glassy InGaZnO<sub>4</sub>, O atom (neighbours Ga at 1.87 Å (which has 4 O), Zn at 1.94 Å (5 O), Zn at 2.07 Å (4 O)), defect-free, quenched sample 5; DFT (r2SCAN) (remark: not checked against measurements; a learned potential made the glass); O 1s binding energy shift without final-state effects, relative to the O average in the defect-free film: -0.57 eV